First-principles data

YCo$_{2}$Ge$_{2}$ in Cmme, orthorhombic; HISS; DOS within ~0.4 eV of E$_{F}$ 0.408 states/eV per atom
Co$_{11}$Pb$_{5}$ in Pm-3m, cubic; r²SCAN; DOS within ~0.4 eV of E$_{F}$ 0.695 states/eV per atom; spin polarization near the Fermi level -56.37 %; largest atomic spin magnetic moment 2.070 μ_B; orbital magnetic moment μ$_{L}$ of the most magnetic species 0.067 μ_B